Simulation summary

intermetallic TiCoNi₂ (space group Cmcm, no. 63) / DFT-r2SCAN / net magnetization 0.2 μB/atom
CuAlSeS (space group Cc) / DFT-r2SCAN / net magnetization 0.0 μB/atom